Calculated properties

Compound & Space group & Case & Functional & ΔE$_{sub}$ [eV] \\
\hline
cubic ordered In$_{0.75}$Ga$_{0.25}$Bi & P-43m & Si replacing Ga (Si$_\text{Ga}$), 1 out of 4 & DFT (PBEsol) & 0.9 \\